PbAsO3Cl [P-3] | HSE06+D3 | formation energy -1.30 eV/atom
PbMgO₃ [#148] | r²SCAN+rVV10 | formation energy -1.83 eV/atom